Simulation summary

BaPt5Si2 [Immm], (001) surface; DFT-r2SCAN; vacuum work function: 2.79 eV
Cu3Rh [I4/mmm, tetragonal], (112) surface plane; DFT-r2SCAN; vacuum work function: 4.88 eV
Mo4N3 [C2/m, monoclinic], (100) surface plane; DFT-r2SCAN; vacuum work function: 5.26 eV
Ca6Pt5 [Immm, orthorhombic], (011) surface plane; DFT-r2SCAN; vacuum work function: 2.65 eV